amorphous SiO2 with one OH group to six Si (modelled as Si36O75H6), reaction Si-O + H2 → Si-H + H-O of one molecule with one Si-O bond, at one 1.61 Å bond picked as typical, with the attacked Si bonded to 4 O, and the leaving O to 2 Si at an angle of 157° to the bond / r2SCAN+rVV10 (remark: not checked against measurements; the glass is a bond-switching model) / energy of the molecular precursor state relative to the gas-phase molecule plus the empty glass: 0.40 eV
amorphous Zr2Al2O7, reaction Zr-O + H2O → Zr-OH + H-O of one molecule with one Zr-O bond, at one 2.06 Å bond picked as typical, with the attacked Zr bonded to 8 O, and the leaving O to 3 Zr at angles of 111° and 121° to the bond / rev-vdW-DF2 on r2SCAN+rVV10 geometries (remark: not checked against measurements; a learned potential made the glass; other bonds change too; the search is unsure in glasses with a metal) / energy of the molecular precursor state relative to the gas-phase molecule plus the empty glass: 0.82 eV
amorphous SiBCN containing 8 atomic percent hydrogen (modeled as Si₂₈B₂₄N₅₄C₈H₁₀), reaction Si-N + HF → Si-F + H-N of one molecule with one Si-N bond, one typical reaction site, bond length 1.74 Å, first shell of the attacked Si: 4 N, of the leaving N: 1 B and 2 Si at 116° and 121° to the bond / PBE0-D3(BJ) on r2SCAN+rVV10 geometries (remark: not checked against measurements; the glass is a bond-switching model; other bonds change too; this glass's gap and easiest reactions may be those of defects) / energy of the molecular precursor state relative to the gas-phase molecule plus the empty glass: 0.15 eV
hydrogenated amorphous silicon carbonitride (a-SiCN:H, 39 at.% H, Si₃₆N₂₂C₂₈H₅₄ cell), reaction Si-C + HBr → Si-Br + H-C of one molecule with one Si-C bond, at one 1.89 Å bond picked for a low transition state, with the attacked Si bonded to 1 H, 2 N and 1 C, and the leaving C to 1 H and 3 Si at angles of 99°, 112° and 124° to the bond / PBE0-D3(BJ) on r2SCAN+rVV10 geometries (remark: not checked against measurements; the glass is a bond-switching model) / energy of the molecular precursor state relative to the gas-phase molecule plus the empty glass: -0.53 eV
Si₃₂P₄O₇₄ supercell representing PSG with Si/P = 8, reaction Si-O + NH3 → Si-NH2 + H-O of one molecule with one Si-O bond, single typical site: bond length 1.6 Å, Si under attack with 4 O neighbors, departing O with 2 Si neighbors and a bond angle of 161° / r2SCAN on r2SCAN+rVV10 geometries (remark: not checked against measurements; the glass is a bond-switching model) / energy of the molecular precursor state relative to the gas-phase molecule plus the empty glass: -0.21 eV
amorphous SiC:H with a hydrogen content of 42 at.% (simulation cell Si₄₀C₄₄H₆₀), reaction Si-H + NH3 → Si-NH2 + H2 of one molecule with one Si-H bond, cleavage of one 1.5 Å bond chosen for a low-lying transition state, between an attacked Si bonded to 1 H and 3 C and a leaving H bonded to 1 Si / r2SCAN on r2SCAN+rVV10 geometries (remark: not checked against measurements; the glass is a bond-switching model) / energy of the molecular precursor state relative to the gas-phase molecule plus the empty glass: -0.04 eV
hydrogenated amorphous silicon carbonitride (a-SiCN:H, 21 at.% H, Si₄₆N₃₂C₂₆H₂₈ cell), reaction Si-N + HF → Si-F + H-N of one molecule with one Si-N bond, one 1.81 Å Si-N bond singled out for a low TS, attacked Si center bearing 2 N and 2 C, outgoing N attached to 3 Si with its other bonds 95° and 130° from the one that breaks / r2SCAN+rVV10 (remark: not checked against measurements; the glass is a bond-switching model; this glass's gap and easiest reactions may be those of defects) / energy of the molecular precursor state relative to the gas-phase molecule plus the empty glass: -0.30 eV
hydrogenated silicon nitride glass (SiN:H, H atomic fraction 20%) represented by Si₄₄N₆₂H₂₆, reaction Si-H + H2S → Si-SH + H2 of one molecule with one Si-H bond, at one 1.48 Å Si–H bond selected for a low product energy, attacked Si coordinated by 1 H and 3 N, leaving H by 1 Si / r2SCAN on r2SCAN+rVV10 geometries (remark: not checked against measurements; the glass is a bond-switching model) / energy of the molecular precursor state relative to the gas-phase molecule plus the empty glass: -0.35 eV
borosilicate glass with four B to 15 Si (modelled as Si30B8O72), reaction B-O + H2O → B-OH + H-O of one molecule with one B-O bond, at one 1.37 Å bond picked for a low transition state, with the attacked B bonded to 3 O, and the leaving O to 1 B and 1 Si at an angle of 124° to the bond / PBE0-D3(BJ) on r2SCAN+rVV10 geometries (remark: not checked against measurements; the glass is a bond-switching model) / energy of the molecular precursor state relative to the gas-phase molecule plus the empty glass: -0.49 eV
amorphous LaAlO₃ network, reaction La-O + NH3 → La-NH2 + H-O of one molecule with one La-O bond, at one typical 2.59 Å bond of the attacked LaO7 unit, leaving-group O attached to 1 Al and 3 La, its other bonds at 92°, 99° and 102° to this one / PBE0-D3(BJ) on r2SCAN+rVV10 geometries (remark: not checked against measurements; a learned potential made the glass; other bonds change too; the search is unsure in glasses with a metal) / energy of the molecular precursor state relative to the gas-phase molecule plus the empty glass: 0.08 eV
amorphous HfSiO₄ network, reaction Si-O + H2O → Si-OH + H-O of one molecule with one Si-O bond, one site picked for a low-lying product, d(Si–O) = 1.68 Å, ∠Si–O–Si = 130°, attacked Si bound to 4 O, leaving O to 2 Si / PBE0-D3(BJ) on r2SCAN+rVV10 geometries (remark: not checked against measurements; a learned potential made the glass; other bonds change too; the search is unsure in glasses with a metal) / energy of the molecular precursor state relative to the gas-phase molecule plus the empty glass: -1.12 eV
amorphous SiO₂ network, reaction Si-O + HF → Si-F + H-O of one molecule with one Si-O bond, single typical site: bond length 1.63 Å, Si under attack with 4 O neighbors, departing O with 2 Si neighbors and a bond angle of 126° / rev-vdW-DF2 on r2SCAN+rVV10 geometries (remark: not checked against measurements; a learned potential made the glass) / energy of the molecular precursor state relative to the gas-phase molecule plus the empty glass: -0.38 eV
carbon-doped oxide (SiCOH) with two CH3 for every three Si (amorphous Si₂₇C₁₈O₄₅H₅₄ model), reaction Si-O + NH3 → Si-NH2 + H-O of one molecule with one Si-O bond, single typical site: bond length 1.61 Å, Si under attack with 4 O neighbors, departing O with 2 Si neighbors and a bond angle of 145° / PBE0-D3(BJ) on r2SCAN+rVV10 geometries (remark: not checked against measurements; the glass is a bond-switching model) / energy of the molecular precursor state relative to the gas-phase molecule plus the empty glass: -0.36 eV
silicon-rich hydrogenated amorphous silicon nitride (SiN:H) with 13% H (modelled as Si52N56H16), reaction Si-N + H2 → Si-H + H-N of one molecule with one Si-N bond, at one 1.71 Å bond picked as typical, with the attacked Si bonded to 4 N, and the leaving N to 3 Si at angles of 105° and 117° to the bond / rev-vdW-DF2 on r2SCAN+rVV10 geometries (remark: not checked against measurements; the glass is a bond-switching model) / energy of the molecular precursor state relative to the gas-phase molecule plus the empty glass: -0.07 eV
organosilicate glass (SiCOH) with 25% of its bridges as Si-CH₂-Si (Si₃₂C₁₆O₄₈H₃₂ model), reaction Si-O + HCl → Si-Cl + H-O of one molecule with one Si-O bond, local geometry of one 1.63 Å bond selected for low product-state energy: target Si linked to 3 O and 1 C, outgoing O to 2 Si with a bridging angle of 148° / PBE0-D3(BJ) on r2SCAN+rVV10 geometries (remark: not checked against measurements; the glass is a bond-switching model) / energy of the molecular precursor state relative to the gas-phase molecule plus the empty glass: -0.14 eV
a-BN with sp² hybridization, reaction B-N + NH3 → B-NH2 + H-N of one molecule with one B-N bond, one bond selected for low TS and product energies, r = 1.51 Å, CN(attacked B) = 3 N, CN(leaving N) = 3 B, angles to the bond at the leaving atom 105° and 135° / r2SCAN on r2SCAN+rVV10 geometries (remark: not checked against measurements; the glass is a bond-switching model; the molecule is no longer intact at the start) / energy of the molecular precursor state relative to the gas-phase molecule plus the empty glass: -0.96 eV
amorphous Si₃₆F₈O₆₈ representing fluorosilicate glass (SiOF) with 7 at.% F, reaction Si-F + H2O → Si-OH + HF of one molecule with one Si-F bond, at one 1.58 Å Si–F bond selected for a low product energy, attacked Si coordinated by 1 F and 3 O, leaving F by 1 Si / PBE0-D3(BJ) on r2SCAN+rVV10 geometries (remark: not checked against measurements; the glass is a bond-switching model) / energy of the molecular precursor state relative to the gas-phase molecule plus the empty glass: -0.50 eV
organosilicate glass (SiCOH) with one methyl group to each Si (modelled as Si22C22O33H66), reaction Si-CH3 + HCl → Si-Cl + CH4 of one molecule with one Si-CH3 bond, at one 1.84 Å bond picked as typical, with the attacked Si bonded to 3 O and 1 C, and the leaving C to 3 H and 1 Si at angles of 111°, 111° and 111° to the bond / r2SCAN+rVV10 (remark: not checked against measurements; the glass is a bond-switching model) / energy of the molecular precursor state relative to the gas-phase molecule plus the empty glass: -0.49 eV
amorphous TiO₂ network, reaction Ti-O + NH3 → Ti-NH2 + H-O of one molecule with one Ti-O bond, one scissile bond of 1.92 Å selected for a low-lying transition state, with 5 O around the target Ti and 3 Ti around the leaving O, whose other bonds are at 105° and 114° to it / rev-vdW-DF2 on r2SCAN+rVV10 geometries (remark: not checked against measurements; a learned potential made the glass; other bonds change too; the search is unsure in glasses with a metal) / energy of the molecular precursor state relative to the gas-phase molecule plus the empty glass: -0.42 eV
borophosphosilicate glass with three B and two P to 14 Si (modelled as Si28B6P4O75), reaction P-O + HF → P-F + H-O of one molecule with one P-O bond, at one 1.57 Å bond picked for a low transition state and for a low product, with the attacked P bonded to 4 O, and the leaving O to 1 P and 1 Si at an angle of 151° to the bond / PBE0-D3(BJ) on r2SCAN+rVV10 geometries (remark: not checked against measurements; the glass is a bond-switching model) / energy of the molecular precursor state relative to the gas-phase molecule plus the empty glass: -0.60 eV
amorphous Al₂O₃ network, reaction Al-O + H2 → Al-H + H-O of one molecule with one Al-O bond, attack on Al bonded to 5 O, cleaving one typical 1.79 Å bond to O that links 3 Al, at 121° and 129° to that bond / r2SCAN on r2SCAN+rVV10 geometries (remark: not checked against measurements; a learned potential made the glass; the search is unsure in glasses with a metal) / energy of the molecular precursor state relative to the gas-phase molecule plus the empty glass: 1.12 eV
amorphous Ta₂O₅ network, reaction Ta-O + H2 → Ta-H + H-O of one molecule with one Ta-O bond, one site chosen for a low-lying TS, d(Ta–O) = 1.92 Å, ∠Ta–O–Ta = 132°, 5 O on the attacked Ta, 2 Ta on the leaving O / r2SCAN on r2SCAN+rVV10 geometries (remark: not checked against measurements; a learned potential made the glass; the search is unsure in glasses with a metal) / energy of the molecular precursor state relative to the gas-phase molecule plus the empty glass: 0.24 eV
amorphous InGaZnO₄ network, reaction Zn-O + H2O → Zn-OH + H-O of one molecule with one Zn-O bond, attack on Zn with 4 O ligands, at one bond of length 1.97 Å selected for a low TS, leaving O attached to 2 Zn and 2 In at 84°, 113° and 166° relative to the bond / rev-vdW-DF2 on r2SCAN+rVV10 geometries (remark: not checked against measurements; a learned potential made the glass; other bonds change too; the search is unsure in glasses with a metal) / energy of the molecular precursor state relative to the gas-phase molecule plus the empty glass: -0.20 eV
amorphous SiOCN containing 11 atomic percent hydrogen (modeled as Si₄₀O₄₀N₁₈C₁₀H₁₄), reaction Si-N + HCl → Si-Cl + H-N of one molecule with one Si-N bond, at one Si–N bond taken as typical, 1.74 Å long and at 107° and 139° to the leaving atom's other bonds, attacked Si coordinated to 3 O and 1 N, leaving N to 1 H and 2 Si / r2SCAN+rVV10 (remark: not checked against measurements; the glass is a bond-switching model) / energy of the molecular precursor state relative to the gas-phase molecule plus the empty glass: -0.51 eV
silicon (amorphous, hydrogenated, 10 at.% H, cell formula H₁₂Si₁₀₈), reaction Si-H + H2 → Si-H + H2 of one molecule with one Si-H bond, at one 1.49 Å bond picked for a low transition state, with the attacked Si bonded to 2 H and 2 Si, and the leaving H to 1 Si / r2SCAN+rVV10 (remark: not checked against measurements; a learned potential made the glass; some cells of the glass have a lower form) / energy of the molecular precursor state relative to the gas-phase molecule plus the empty glass: -0.13 eV
amorphous Y₂Si₂O₇ network, reaction Si-O + H2O → Si-OH + H-O of one molecule with one Si-O bond, at one 1.57 Å bond of the attacked SiO4 unit, selected for low transition-state energy, the leaving O bridging 1 Si and 1 Y at an angle of 139° / PBE0-D3(BJ) on r2SCAN+rVV10 geometries (remark: not checked against measurements; a learned potential made the glass; other bonds change too; the search is unsure in glasses with a metal; includes a lasting rearrangement of the glass) / energy of the molecular precursor state relative to the gas-phase molecule plus the empty glass: -1.04 eV
amorphous Al₃O₃N network, reaction Al-O + H2O → Al-OH + H-O of one molecule with one Al-O bond, one 1.74 Å Al-O bond singled out for a low TS, attacked Al center bearing 3 O and 1 N, outgoing O attached to 3 Al with its other bonds 117° and 126° from the one that breaks / PBE0-D3(BJ) on r2SCAN+rVV10 geometries (remark: not checked against measurements; a learned potential made the glass; other bonds change too; the search is unsure in glasses with a metal) / energy of the molecular precursor state relative to the gas-phase molecule plus the empty glass: -0.45 eV
amorphous silicon oxycarbide with 9% C and no H (modelled as Si42C10O64), reaction Si-C + HF → Si-F + H-C of one molecule with one Si-C bond, at one 1.89 Å bond picked as typical, with the attacked Si bonded to 3 O and 1 C, and the leaving C to 4 Si at angles of 107°, 114° and 117° to the bond / rev-vdW-DF2 on r2SCAN+rVV10 geometries (remark: not checked against measurements; the glass is a bond-switching model) / energy of the molecular precursor state relative to the gas-phase molecule plus the empty glass: -0.28 eV
amorphous Si₄₄O₆₆ (SiOₓ, x = 1.5), reaction Si-Si + NH3 → Si-NH2 + H-Si of one molecule with one Si-Si bond, at one 2.36 Å bond picked for a low product, with the attacked Si bonded to 2 O and 2 Si, and the leaving Si to 2 O and 2 Si at angles of 97°, 115° and 117° to the bond / rev-vdW-DF2 on r2SCAN+rVV10 geometries (remark: not checked against measurements; the glass is a bond-switching model) / energy of the molecular precursor state relative to the gas-phase molecule plus the empty glass: -0.67 eV